Simulation summary

ZrBH (space group R-3m, rhombohedral) by DFT-PBE -> magnetic moment per atom 0.00 μB per atom
ScDyCaSe$_{4}$ (space group P2/m, monoclinic) by r2SCAN+rVV10 (remark: 4f moments left out) -> magnetic moment per atom 0.00 μB per atom
orthorhombic Cs₃TaS₄ (space group Pnma) by DFT-HSE06 -> magnetic moment per atom 0.00 μB per atom
CoI6 (space group I-4) by r2SCAN+U (remark: the magnetic order is undecided) -> magnetic moment per atom 0.43 μB per atom
Sc$_{2}$Be$_{3}$F$_{12}$ (space group Pbcn, orthorhombic) by PBE0 -> magnetic moment per atom 0.00 μB per atom
U$_{2}$CoO$_{6}$ (space group P321, trigonal) by DFT-HSE06 -> magnetic moment per atom 0.11 μB per atom
Sn$_{3}$Pd (space group Cmce, orthorhombic) by DFT-PBE -> magnetic moment per atom 0.00 μB per atom
L12 RhMn$_{3}$ by DFT-PBE -> magnetic moment per atom 0.43 μB per atom
Cd$_{3}$Na$_{8}$S$_{7}$ (space group R3, rhombohedral) by DFT-r2SCAN -> magnetic moment per atom 0.00 μB per atom
BiCaBr$_{2}$ (space group R-3m, rhombohedral) by r2SCAN+rVV10 -> magnetic moment per atom 0.00 μB per atom
cobaltous oxide (space group P6$_{3}$/mmc, hexagonal) by r2SCAN+U -> magnetic moment per atom 0.00 μB per atom
TaSi$_{2}$PN$_{6}$ (space group P-1, triclinic) by DFT-r2SCAN -> magnetic moment per atom 0.00 μB per atom
ThCuTlTe$_{3}$ (space group Cmcm, orthorhombic) by r2SCAN+rVV10 -> magnetic moment per atom 0.00 μB per atom
WLuO$_{4}$Cl (space group C2/m, monoclinic) by DFT-PBE -> magnetic moment per atom 0.00 μB per atom
dititanium monoxide (space group Pbcn, orthorhombic) by DFT-r2SCAN -> magnetic moment per atom 0.00 μB per atom
ScCuS$_{2}$ (space group P3m1, trigonal) by DFT-r2SCAN -> magnetic moment per atom 0.00 μB per atom
Ba2InSbO6 (space group Fm-3m) by DFT-PBE -> magnetic moment per atom 0.00 μB per atom
PtPdNa$_{2}$H$_{6}$ (space group Fm-3m, cubic) by DFT-HSE06 -> magnetic moment per atom 0.01 μB per atom
Yb$_{3}$AsN (space group Pm-3m, cubic) by DFT-r2SCAN -> magnetic moment per atom 0.00 μB per atom
ilmenite-type CaPbO3 (space group R-3) by r2SCANh -> magnetic moment per atom 0.00 μB per atom
Ir$_{2}$CrO$_{6}$ (space group P4$_{2}$/mnm, tetragonal) by DFT-r2SCAN -> magnetic moment per atom 0.00 μB per atom
TlLaOSe (space group C2/m) by DFT-r2SCAN -> magnetic moment per atom 0.00 μB per atom
GaNiLa (space group P2$_{1}$/c, monoclinic) by DFT-r2SCAN -> magnetic moment per atom 0.00 μB per atom
hexagonal GeSb2Te4 (space group R-3m) by vdW-DF3-opt2 -> magnetic moment per atom 0.00 μB per atom